Calculated properties

Cl substituting for Rh at the coincidence interface of RhAl(110) with O-terminated α-quartz SiO2(0001) (one solute atom per 1.25 nm², matched at 10:6 surface cells, rotated by 0°, SiO2 strained by 0.9% and -1.1%) was studied in r2SCAN (remark: not checked against measurements; an idealized interface, with no sites tried inside the SiO2; the partner has distorted; the solute relaxes over 1 Å off that site), where its segregation energy from a substitutional site in bulk RhAl (negative if bound) (most stable site) equals -6.34 eV.
Within r2SCAN, substitutional Cu on the Rh site at the Σ3 (111)[1-10] symmetric tilt grain boundary of CsCl-type RhAl (substituting on the most compressed Rh site, one solute atom per 0.61 nm²) (remark: not checked against measurements; the solute relaxes over 1 Å off that site) is found to have a segregation energy from a substitutional site in bulk RhAl (negative if bound) of -0.55 eV.